formula; case; theory; remark; result
S at the O site near the interface of a-HfO2 on ML MoS2; 1.4 Å into the amorphous HfO2 from interface 2, at a site bonded to 3 Hf; HSE06+D3(BJ); "one site in one model; includes a wider rearrangement of the stack; this method missed its lab check"; effective correlation energy U (charge +1) -1.90 eV
silicon vacancy (V_Si) in the vicinity of the Si(001)-Si3N4 interface; 9.3 Å into the Si from interface 1, at a site bonded to 4 Si; r²SCAN; "one site in one model; the defect moves or rebonds away from this site; the carrier is trapped on other atoms nearby; the same calculation in HSE06 missed its lab check"; effective correlation energy U (charge -2) 0.55 eV
silicon vacancy (V_Si) in the vicinity of the Si(111)-SiO2 interface; 1.5 Å into the Si from interface 2, at a site bonded to 4 Si; HISS; "one site in one model; a nearby site is lower; a lower state of another sort isn't counted; includes a wider rearrangement of the stack; the carrier is trapped on other atoms nearby; the same calculation in HSE06 missed its lab check"; effective correlation energy U (charge -1) 0.83 eV
Se vacancy near the amorphous Al2O3/monolayer WSe2 interface; 1.5 Å into the monolayer WSe2 from interface 2, at a site bonded to 3 W; HISS; "one site in one model; not converged with the cell's size; the same calculation in HSE06 missed its lab check"; effective correlation energy U (charge -1) 0.71 eV
interstitial H near the interface of amorphous HfO2 on amorphous In2O3; 0.6 Å into the amorphous In2O3 from interface 1, bonded to 1 O at charge +1, bonded to 2 Hf + 1 In at charge -1; HISS; "one site in one model; its depth differs with its charge; the same calculation in HSE06 missed its lab check"; effective correlation energy U (charge 0) -4.84 eV
an O vacancy near the interface of SiO2 on 4H-SiC(1-100); 0.4 Å into the amorphous SiO2 from interface 1, at a site bonded to 2 Si; HSE; "one site in one model; this method missed its lab check"; effective correlation energy U (charge +1) -0.53 eV
N on O's site near the interface of SiO2 on the polar faces of GaN; 5.8 Å into the amorphous SiO2 from interface 1, the Ga face, (0001), of GaN against SiO2, at a site bonded to 2 Si; HISS; "one site in one model; the same calculation in HSE06 missed its lab check"; effective correlation energy U (charge 0) 2.37 eV
V_O defect in the interface region of a-La2O3 on a-SiO2; 3.1 Å into the amorphous La2O3 from interface 1, at a site bonded to 4 La; TASK; "one site in one model; not converged with the cell's size; a charge may be bound only by the small cell; the same calculation in HSE06 missed its lab check"; effective correlation energy U (charge -1) 0.69 eV
Si monovacancy in the vicinity of the Si0.75Ge0.25(001)/SiO2 interface with Si0.75Ge0.25 biaxially strained to the Si lattice parameter; 5.0 Å into the Si0.75Ge0.25 from interface 1, at a site bonded to 1 Ge + 3 Si; HSE; "one site in one model; a nearby site is lower; a lower state of another sort isn't counted; not converged with the cell's size; this method missed its lab check"; "effective correlation energy U (charge 0) 0.19 eV; effective correlation energy U (charge -1) 0.49 eV"
near-interface Hf_Al in an a-HfO2/a-Al2O3 stack; 0.4 Å into the amorphous Al2O3 from interface 1, at a site bonded to 5 O; HISS; "one site in one model; not converged with the cell's size; the same calculation in HSE06 missed its lab check"; effective correlation energy U (charge 0) 0.12 eV
N vacancy near the interface of Si3N4 deposited on the polar faces of Al0.25Ga0.75N; 5.0 Å into the amorphous Si3N4 from interface 1, the metal face, (0001), of Al0.25Ga0.75N against Si3N4, at a site bonded to 3 Si; HSE; "one site in one model; includes a wider rearrangement of the stack; the carrier is trapped on other atoms nearby; this method missed its lab check"; effective correlation energy U (charge +1) 1.84 eV
interstitial H near SiO2 on polar Al0.25Ga0.75N faces; 2.4 Å into the amorphous SiO2 from interface 1, the metal face, (0001), of Al0.25Ga0.75N against SiO2, bonded to 1 O at charge +1, bonded to 1 Al + 1 Si at charge -1; r²SCAN; "one site in one model; the H stays a proton, with its electrons on the stack's own atoms; its depth differs with its charge; the same calculation in HSE06 missed its lab check"; effective correlation energy U (charge 0) -2.13 eV
interstitial C near the interface of Al2O3 on 4H-SiC(0001); 0.5 Å into the amorphous Al2O3 from interface 2, the C face, (000-1), of 4H-SiC against Al2O3, bonded to 1 C + 3 Si at charge +2, bonded to 2 Al + 1 C + 1 Si at charge -4; TASK; "one site in one model; includes a wider rearrangement of the stack; involves a charge that breaks a bond of the interface's own; not converged with the cell's size; the same calculation in HSE06 missed its lab check"; "effective correlation energy U (charge -1) -1.35 eV; effective correlation energy U (charge -2) 2.27 eV"
near-interface Ta_Hf in an a-HfO2/a-SiO2 stack; 0.1 Å into the amorphous HfO2 from interface 2, at a site bonded to 7 O; r²SCAN; "one site in one model; includes a wider rearrangement of the stack; the same calculation in HSE06 missed its lab check"; effective correlation energy U (charge 0) -0.41 eV
interstitial O near the interface of ZrO2/SiO2 on Si(001); 0.9 Å into the amorphous SiO2 from interface 1, the upper (001) face of Si against SiO2, bonded to 2 Si at charge +1, bonded to 2 Si at charge -2; HSE; "one site in one model; its rebonding leaves an atom further out short of a bond; the defect moves or rebonds away from this site; not converged with the cell's size; its depth differs with its charge; this method missed its lab check"; effective correlation energy U (charge -1) -2.02 eV
O_i in amorphous Ga2O3; at a site where it rests at charge 0 as a peroxide ion, with O bonded to Ga at 1.97 Å, Ga at 1.98 Å, and O bonded to Ga at 1.94 Å, Ga at 1.95 Å; DD-PBE0; "a learned potential made the glass; not checked against measurements, and a related check on crystals missed; a single hole may be bound too weakly; one site in one model; includes a lasting rearrangement of the glass"; effective correlation energy U -0.82 eV